Formula; Symmetry; Functional; Result
C2 Eu7 Tl3; Cmmm, orthorhombic; PBE+U; enthalpy of formation 0.0 eV per atom
O5 Ta1 V1; Cm, monoclinic; GW (G0W0 from PBE); theoretical band gap Eg 3.3 eV